Computed values

ligand-exchange intermediate for ZrF₄(g) + AlH₃(g) → ZrHF₃(g) + AlH₂F(g), 2S+1 = 1, both reactant-side and product-side bonds present by ωB97X-D3(BJ) -> Zr-F distance (bond that the reaction breaks) 2.14 Å, Zr-F Mayer bond order (bond that the reaction breaks) 0.38, Al-H distance (bond that the reaction breaks) 1.72 Å, Al-H Mayer bond order (bond that the reaction breaks) 0.49, Zr-H distance (bond that the reaction forms) 2.02 Å, Zr-H Mayer bond order (bond that the reaction forms) 0.46
gaseous ZrF2(OH)2⁻, doublet, anion of: difluorodihydroxozirconium by ωB97X-D3(BJ) (remark: the ion is at best metastable) -> Zr-F distance (center to ligand) 1.992 Å, Zr-O distance (center to ligand) 2.029 Å, F-Zr-F angle 94 degrees, smallest F-Zr-O angle 95 degrees, largest F-Zr-O angle 154 degrees, O-Zr-O angle 94 degrees
the gas-phase silylation ZrF4 + SiH4 → Zr(SiH3)F3 + HF by ωB97X-D3(BJ) -> Zr-F distance (reacting bond in the first reactant) 1.90 Å, Zr-F Mayer bond order (reacting bond in the first reactant) 0.92, Hirshfeld charge on the Zr in the first reactant 1.06 e, H-Si distance (reacting bond in the second reactant) 1.48 Å, H-Si Mayer bond order (reacting bond in the second reactant) 0.96
gaseous ZrF2(OH)2 by PBE0-D3(BJ) -> Zr-F distance (centre to ligand) 1.909 Å, Zr-O distance (centre to ligand) 1.908 Å, intrinsic atomic orbital charge on the central Zr 1.82 e, Bader charge on the central Zr 2.74 e
the gas-phase abstraction ZrF4 + CH3 → ZrF3 + CH3F by ωB97X-D3(BJ) -> Zr-F distance (reacting bond in the first reactant) 1.90 Å, Zr-F Mayer bond order (reacting bond in the first reactant) 0.92, Hirshfeld charge on the Zr in the first reactant 1.06 e
product complex of the vapor-phase ligand redistribution ZrF₄ + AlCl₃ → ZrClF₃ + AlCl₂F, singlet spin state by ωB97X-D3(BJ) -> Zr-F distance (bond that the reaction breaks) 2.16 Å, Zr-F Mayer bond order (bond that the reaction breaks) 0.35, Al-Cl distance (bond that the reaction breaks) 4.39 Å, Al-Cl Mayer bond order (bond that the reaction breaks) 0.00, Zr-Cl distance (bond that the reaction forms) 2.31 Å, Zr-Cl Mayer bond order (bond that the reaction forms) 1.13
gaseous ZrF4(SMe2) by PBE0-D3(BJ) -> Zr-F distance (centre to ligand) 1.910 Å, Zr-S distance (centre to ligand) 2.852 Å, intrinsic atomic orbital charge on the central Zr 1.88 e, Bader charge on the central Zr 2.76 e
gaseous ZrF3 by PBE0-D3(BJ) -> Zr-F distance (centre to ligand) 1.90 Å, intrinsic atomic orbital charge on the central Zr 1.52 e, Bader charge on the central Zr 2.18 e
gaseous ZrF2(OH)⁺, singlet, cation of: difluoro(hydroxo)zirconium by ωB97X-D3(BJ) -> Zr-F distance (center to ligand) 1.855 Å, Zr-O distance 1.847 Å, F-Zr-F angle 112 degrees, F-Zr-O angle 112 degrees
gaseous ZrF⁺, triplet, cation of: zirconium monofluoride by ωB97X-D3(BJ) -> Zr-F distance 1.828 Å
gaseous ZrF2(NH2)⁻, singlet, anion of: amidodifluorozirconium by ωB97X-D3(BJ) -> Zr-F distance (center to ligand) 1.953 Å, Zr-N distance 2.067 Å, F-Zr-F angle 123 degrees, smallest F-Zr-N angle 118 degrees, largest F-Zr-N angle 119 degrees
the gas-phase abstraction ZrF4 + H → ZrF3 + HF by ωB97X-D3(BJ) -> Zr-F distance (reacting bond in the first reactant) 1.90 Å, Zr-F Mayer bond order (reacting bond in the first reactant) 0.92, Hirshfeld charge on the Zr in the first reactant 1.06 e
gaseous ZrF(NH2)⁺, doublet, cation of: amidofluorozirconium by ωB97X-D3(BJ) -> Zr-F distance 1.849 Å, Zr-N distance 1.954 Å, F-Zr-N angle 109 degrees
activated complex in the gas-phase protolytic reaction between ZrF₄ and CH₃OH that yields Zr(CH₃O)F₃ and HF, on the singlet surface by ωB97X-D3(BJ) -> Zr-F distance (breaking bond) 2.29 Å, Zr-F Mayer bond order (breaking bond) 0.34, H-O distance (breaking bond) 1.34 Å, H-O Mayer bond order (breaking bond) 0.29, Zr-O distance (forming bond) 2.04 Å, Zr-O Mayer bond order (forming bond) 0.65
ligand-exchange intermediate for ZrF₄(g) + Al(CH₃)₃(g) → Zr(CH₃)F₃(g) + Al(CH₃)₂F(g), 2S+1 = 1, both reactant-side and product-side bonds present by ωB97X-D3(BJ) -> Zr-F distance (bond that the reaction breaks) 2.18 Å, Zr-F Mayer bond order (bond that the reaction breaks) 0.34, Al-C distance (bond that the reaction breaks) 2.03 Å, Al-C Mayer bond order (bond that the reaction breaks) 0.80, Zr-C distance (bond that the reaction forms) 2.61 Å, Zr-C Mayer bond order (bond that the reaction forms) 0.34
the transition state of the gas-phase abstraction ZrF4 + SiH3 → ZrF3 + SiH3F, doublet path by ωB97X-D3(BJ) -> Zr-F distance (breaking bond) 2.14 Å, Zr-F Mayer bond order (breaking bond) 0.40, Si-F distance (forming bond) 1.88 Å, Si-F Mayer bond order (forming bond) 0.54
the gas-phase ligand exchange ZrF4 + Al(C2H5)3 → Zr(C2H5)F3 + Al(C2H5)2F by ωB97X-D3(BJ) -> Zr-F distance (reacting bond in the first reactant) 1.90 Å, Zr-F Mayer bond order (reacting bond in the first reactant) 0.92, Hirshfeld charge on the Zr in the first reactant 1.06 e, Al-C distance (reacting bond in the second reactant) 1.96 Å, Al-C Mayer bond order (reacting bond in the second reactant) 1.03, Hirshfeld charge on the Al in the second reactant 0.57 e